Computed values

crystal & case & theory & remark & nearest surface Ru distance from adsorbate C [Å] & longest intra-adsorbate Ru-C bond length [Å] & max. C-C bond length (adsorbate) [Å] \\
\hline
Ru(C6H6)(chd) adsorbed on Ru(0001) precovered with 1.3 chd per nm² & 1.59 nm² cell, chd: 1,3-cyclohexadiene & rev-vdW-DF2 & the search may have missed a lower arrangement of the layer & 2.24 & 2.33 & 1.54 \\